When Rh8Al5Ga3 in R3 is calculated with r2SCAN, the energy per atom referenced to the P1-ordered phase with 58% unlike pairs is -0.786 meV atom⁻¹. When BaFe3O4 in Cmmm is calculated with PET-OMat-S (machine-learned potential) (remark: doubtful: it relaxed to a cell whose proportions differ from the given one's by over 8%), the VRH shear modulus G is 22.76 GPa, the E_VRH is 61.77 GPa, the Poisson's ratio (Voigt–Reuss–Hill average) is 0.357, the longitudinal wave velocity of the polycrystalline aggregate is 4.669 km s⁻¹, the transverse elastic wave velocity in the polycrystal is 2.203 km s⁻¹ and the θD from the mean sound velocity is 291.0 K. When Zn3STe2 in I212121 is calculated with PET-OMat-S (machine-learned potential), the enthalpy of formation is -0.39 eV/atom. When PtAgCuAl in Pmmm (+0.75% shear strain between [010] and [100]) is calculated with LDA, the average DOS within approximately ±0.2 eV of the Fermi level is 0.367 states/eV per atom, the average Fermi velocity is 7.082 10⁵ m/s, the ΔE vs. the undeformed cell is 0.277 meV atom⁻¹ and the σ_shear is 0.838 GPa. When C17H10N5O8S4 in P-1 is calculated with mTASK (remark: doubtful), the effective mass of electrons is 6.21 m_e. When SnPbGe3Si in Cm (Cm order with 57% unlike pairs) is calculated with SevenNet-0 (machine-learned potential), the atomic volume is 28.4 A^3/atom. We ran HSE06 on Ru6Cd5P in Immm and found that its magnetization M is 0.56 μB/atom. When LiPt2 in Fd-3m is calculated with SevenNet-0 (machine-learned potential), the minimum optical phonon frequency ω_min at the Γ point (imaginary modes negative) is 44.11 1/cm. When ruthenium(VIII) oxide (RuO4) in C2/c is calculated with CAM-B3LYP, the calculated Eg (direct) is 6.944 eV. When C16H10HgN4O2 in P-1 (at 2 GPa) is calculated with rVV10, the harmonic mean of the directional hole effective masses is 1.343 m_e. We ran CHGNet 0.3.0+D3(BJ) (machine-learned potential) on gallium antimonate (GaSbO4) in C2/m (remark: without LO-TO splitting) and found that its highest Γ-point phonon frequency is 831 1/cm. When Be2HgZnTeSe3 in Cm (+0.8% biaxial strain in the (001) plane) is calculated with PBEsol, the effective mass of electrons is 0.10 m_e. When dibarium trisilicate (Ba2Si3O8) in P2_1 (+1.5% biaxial strain in the (001) plane) is calculated with rigid-ion Morse (force field), the ΔE vs. the undeformed cell is 1.434 meV atom⁻¹ and the average of the two in-plane principal stresses (tension taken as positive) is 0.910 GPa. We ran PBEsol on Zr2IrCo in P4/mmm (remark: doubtful) and found that its magneto-crystalline anisotropy energy per atom (positive values indicate an easy axis) is 0.108 meV atom⁻¹ and its magnetocrystalline anisotropy energy density (positive for an easy axis) is 1.035 MJ/m³. When Pt8Al in I4/mmm (-3% uniaxial strain along [001], other dimensions held) is calculated with PBEsol, the average DOS within approximately ±0.2 eV of the Fermi level is 0.877 states/eV per atom, the ΔE vs. the undeformed cell is 15.09 meV atom⁻¹ and the uniaxial stress σ (positive in tension) is -11.29 GPa. We ran rMS-RPBEl on Hf2TaCo9 in R-3m (+1.5% biaxial strain in the (0001) plane) and found that its calculated bandgap is 0.00 eV.